First-principles data

Within r²SCAN, Si in bcc W (at the Σ3 (110) twist GB) (substituting for W, 1.17 solute atoms per nm²) is found to have a shortest Si-W distance of 2.65 Å, a Bader charge of the Si solute of -0.44 e and an expansion normal to the boundary, relative to the clean one of -0.03 Å.